DFT results

compound  symmetry  functional  remark  net moment [μB/atom]
Ni3P  I-4  r2SCAN meta-GGA  -  0.00
KLiCo2Ga5  I4/mcm  DFT (PBEsol)  the magnetic order is undecided  0.08
PtAs2  Pa-3  r²SCAN+rVV10  -  0.00
Ag2MgGeO4  P2/m  r2SCAN meta-GGA  -  0.00
NdTaO4  Pbca  r2SCAN meta-GGA  4f moments left out  0.00
Mo3Si5B  Cmcm  r2SCAN meta-GGA  -  0.00
Pt2AuAl  P4/nmm  r2SCAN meta-GGA  -  0.00
V7SiO20  P-1  r²SCAN+U  -  0.00
Tl2Te  Fm-3m  DFT (PBEsol)  -  0.00
ThSb3N  P4/nmm  DFT (PBEsol)  -  0.00
Co3As  Fm-3m  r2SCAN meta-GGA  -  1.14
Cs3LiGe4O10  P-421m  HSE06 hybrid DFT  -  0.00
CoNi3Pt2  C2/m  r2SCAN meta-GGA  -  0.83
LuGaO3  R3c  r2SCAN meta-GGA  -  0.00
Hf6OsTe2  P-62m  DFT (PBEsol)  -  0.00
ZrGe  P213  r2SCAN meta-GGA  -  0.00